With WC, we obtain for intermetallic MgCo₂ (Fd-3m) (uudd state) a DOS within ~0.2 eV of EF of 1.741 states/eV per atom, a maximum site-projected spin moment of 0.536 μ_B and a ΔE with respect to the parallel-spin start of 92.88 meV per Co atom.